Calculated properties

Crystal  Symmetry  System  Functional  Defect formation enthalpy ΔHf [eV]
Mg₂Au₄AgAl  No. 166  neutral Mg-on-Al antisite defect (Mg_Al), 32-atom cell, μi = μi(pure element)  GGA-PBEsol  -0.2
V2Mn3CoSi2  R3m  neutral V-on-Co antisite, 32-atom cell, from the pure elements  PET-OMat-S (machine-learned potential)  0.8